We ran r²SCAN+U and HSE06 on fairfieldite (Ca2Mn(PO4)2·2H2O) and found that its maximum polar-mode LO frequency ωLO is 3295 cm⁻¹. When tetragonal FeTa2O6 in No. 136 is calculated with r²SCAN+U and HSE06, the maximum polar-mode LO frequency ωLO is 876 cm⁻¹. When Pr5As2O10Cl in C2/m is calculated with DFT (r2SCAN), the maximum polar-mode LO frequency ωLO is 763 cm⁻¹. When orthorhombic Sr2LaNbN4 in No. 31 is calculated with DFT (r2SCAN), the maximum polar-mode LO frequency ωLO is 772 cm⁻¹.